Q: What does r²SCAN give for Sc₅Au₄In in #123?
A: The atomic volume is 20.0 Å3/atom.

Q: What does r2SCAN+rVV10 give for the (110) surface of Nb2WMo in P4/mmm (4.5 Å film)?
A: The γ_surf is 3.16 J m⁻².

Task: estimate the GGA-PBEsol result for chromium on the manganese site (Cr(Mn)) in Zr₂VMnGe₂ in #115 (1 out of 4) (remark: doubtful).
Answer: ΔE_sub 0.21 eV

Q: What does r2SCAN+SOC give for ScZr₁₂Zn₃ in #123?
A: The average DOS within approximately ±0.4 eV of the Fermi level is 1.001 states/eV per atom.

Q: What does BEEF-vdW give for the (001) surface plane of Ir₂NiO₆ in #136 (thickness t = 9.2 Å) (remark: doubtful: it includes the strain energy of another functional's geometry)?
A: The γ_surf is 2.19 J m⁻².

Q: What does GGA-PBEsol give for a neutral germanium vacancy (V(Ge)) in Mg₈SiGe₃ in #221 (24-atom host supercell) (remark: doubtful: the moment doesn't fit the electron count, so bands are partly filled on this k-mesh)?
A: The net spin magnetisation per cell is 0.888 μ_B and the highest spin moment of any atom is 0.014 μ_B.

Task: estimate the BLYP result for La₂W₃O₁₂ in #15 (remark: doubtful: it includes the strain energy of another functional's geometry).
Answer: formation energy per atom -2.85 eV/atom
Experiment gives it a formation enthalpy of -4540 kJ/mol.

Task: estimate the GGA-PBEsol result for a neutral francium vacancy (V(Fr)) (next to 1 Au and 5 Cl) in Fr₄AuCl₃ in #65 (32-atom supercell, elemental reference states).
Answer: formation energy 3.98 eV

Task: estimate the HSE result for the (100) surface plane of BaZn₂Al₅ in #71 (thickness t = 10.6 Å) (remark: doubtful: it includes the strain energy of another functional's geometry).
Answer: γ_surf 0.67 J m⁻²

Q: What does PET-OMat-S (machine-learned potential) give for a neutral rubidium vacancy (V(Rb)) in Cs₃RbCu₂P₂ in #6 (32-atom supercell, elemental reference states)?
A: The formation energy is 0.20 eV.

Q: What does GGA-PBEsol give for nitrogen on the oxygen site (N(O)) in CaWO₄ in #141 (1 out of 24)?
A: The net spin magnetisation per cell is 1 μ_B.

Q: What does GGA-PBEsol give for Ti₂FeIr₂PdZn₂ in #115?
A: The atomic volume is 13.5 Å3/atom.

Q: What does GGA-PBEsol give for the (112̄0) surface plane of MnFe₂Ni in #156 (thickness t = 3.7 Å) (remark: doubtful: the cells may differ in a second way, such as a distortion that only some of them made, so their differences needn't come from the stated change)?
A: The vacuum work function is 4.10 eV.

Q: What does HSE give for arsenic on the selenium site (As(Se)) (site 1 of 2) in a sheet of ReSeTe (1 out of 12)?
A: The calculated largest energy gap near the Fermi level is 1.264 eV and the calculated highest occupied to lowest unoccupied eigenvalue gap is 0.000 eV.

Task: estimate the GGA-PBEsol result for RuCu₅ in #6.
Answer: bulk modulus B 191 GPa

Task: estimate the HSE result for Cu₂CoPbSe₄ in #42.
Answer: highest spin moment of any atom 2.338 μ_B

Q: What does TM give for Sc₂IrInO₈ in #65?
A: The average DOS within approximately ±0.4 eV of the Fermi level is 0.424 states/eV per atom.

Task: estimate the HSE result for Mn₂CoSn in #216.
Answer: average DOS within approximately ±0.4 eV of the Fermi level 0.138 states/eV per atom, spin polarization near EF 85.49 % and highest spin moment of any atom 3.917 μ_B

Task: estimate the GGA-PBEsol result for PtIn₆ in #123.
Answer: average DOS within approximately ±0.4 eV of the Fermi level 0.467 states/eV per atom

Task: estimate the PET-OMat-S (machine-learned potential) result for neutral antisite silicon on the cobalt sublattice (Si(Co)) (next to 3 Ge, 8 Ni and 2 Si) in Co₂Ni₆SiGe₃ in #6 (24-atom supercell, elemental reference states).
Answer: formation energy 1.06 eV

Q: What does HSE give for PdAuSnSb in #156?
A: The calculated Eg is 0.00 eV.

Task: estimate the WC result for a neutral As vacancy (site 4 of 5) in Ga5AlPAs5 in Cm (36-atom cell, from the pure elements) (remark: doubtful: it includes the strain energy of another functional's geometry).
Answer: formation energy 3.13 eV

Task: estimate the DFT-LDA result for pyrite-type ZnSe₂.
Answer: formation energy per atom -0.34 eV/atom

Task: estimate the r2SCAN+rVV10 result for phosphorus on the oxygen site (P(O)) in ilmenite LiNbO₃ (1 out of 24).
Answer: ΔE_sub 6.93 eV

Task: estimate the GGA-PBEsol result for the (100) surface plane of tetragonal AgTaO₃ (thickness t = 11.0 Å).
Answer: electron affinity (EA) 4.03 eV

Q: What does HSE give for cobalt on the copper site (Co(Cu)) in Pd₂CuIn in #123 (1 out of 8) (remark: doubtful)?
A: The average DOS within approximately ±0.4 eV of the Fermi level is 0.220 states/eV per atom and the spin polarization near EF is -5.41 %.

Q: What does HISS give for tetragonal VIr?
A: The average DOS within approximately ±0.4 eV of the Fermi level is 0.720 states/eV per atom.

Q: What does SevenNet-l3i5 (machine-learned potential) give for the (110) surface of CsNa2Bi in Fm-3m (11.5 Å film) (remark: doubtful: the cells may differ in a second way, such as a distortion that only some of them made, so their differences needn't come from the stated change)?
A: The γ_surf is -0.09 J m⁻².

Q: What does HSE give for the (100) surface of AuAg2SiSe4 in I-42m (5.8 Å film)?
A: The calculated Eg is 0.00 eV.

Q: What does PET-MAD-S 1.6+D3(BJ) (machine-learned potential) give for a sheet of RhSbS3 in P21/m (1 layer)?
A: The cleavage energy is 0.39 J m⁻².

Task: estimate the HISS result for the (110) surface of Nb2VAu in P4/mmm (4.6 Å film).
Answer: calculated Eg 0.00 eV

Task: estimate the vdW-DF-cx result for a (112̄0) thin film of Ca₂LaAg₂Ge₂ (film thickness ~11 Å, plane indexed on the ordered lattice, Li replacing the outermost Ag atoms).
Answer: average DOS within approximately ±0.2 eV of the Fermi level 0.474 states/eV per atom